## NiRh2Sn4 (No. 12)
r²SCAN results
bare Drude plasma energy: 4.23 eV
minimum unscreened plasma energy over polarizations: 3.26 eV
first (lowest) plasmon energy: 15.52 eV
−ε′/ε″ (633 nm): 0.03
solar absorptance of an opaque sample: 41 %
luminous transmittance of a 10 nm thick film: 25 %

## Ir2AgGa2 (No. 127)
r²SCAN results
bare Drude plasma energy: 4.74 eV
minimum unscreened plasma energy over polarizations: 4.64 eV
first (lowest) plasmon energy: 14.46 eV
−ε′/ε″ (633 nm): 0.34
solar absorptance of an opaque sample: 42 %
luminous transmittance of a 10 nm thick film: 33 %

## La2PtZn2 (No. 12)
r²SCAN results
bare Drude plasma energy: 3.28 eV
minimum unscreened plasma energy over polarizations: 2.67 eV
first (lowest) plasmon energy: 12.16 eV
−ε′/ε″ (633 nm): 0.87
solar absorptance of an opaque sample: 36 %
luminous transmittance of a 10 nm thick film: 39 %

## TaNi6Sn (No. 123)
r²SCAN results
bare Drude plasma energy: 2.49 eV
minimum unscreened plasma energy over polarizations: 2.25 eV
first (lowest) plasmon energy: 16.84 eV
−ε′/ε″ (633 nm): 0.13
solar absorptance of an opaque sample: 38 %
luminous transmittance of a 10 nm thick film: 18 %

## Ta3NbC (C2/m)
r²SCAN results
bare Drude plasma energy: 5.15 eV
minimum unscreened plasma energy over polarizations: 3.19 eV
first (lowest) plasmon energy: 22.02 eV
−ε′/ε″ (633 nm): 0.05
solar absorptance of an opaque sample: 40 %
luminous transmittance of a 10 nm thick film: 21 %

## A15 Mo3Si (No. 223)
r²SCAN results
bare Drude plasma energy: 5.86 eV
solar absorptance of an opaque sample: 37 %
luminous transmittance of a 10 nm thick film: 13 %
⟨ε2^inter⟩ (800–2500 nm): 39

## La3Ir2 (No. 167)
r²SCAN results
bare Drude plasma energy: 2.63 eV
minimum unscreened plasma energy over polarizations: 2.49 eV
first (lowest) plasmon energy: 10.19 eV
solar absorptance of an opaque sample: 50 %
luminous transmittance of a 10 nm thick film: 28 %
spectral width of the hyperbolic regime: 0.00 eV

## Ni2AuSn2Sb2 (R-3m)
r²SCAN results
bare Drude plasma energy: 5.69 eV
minimum unscreened plasma energy over polarizations: 4.86 eV
first (lowest) plasmon energy: 15.01 eV
−ε′/ε″ (633 nm): 0.22
solar absorptance of an opaque sample: 34 %
luminous transmittance of a 10 nm thick film: 16 %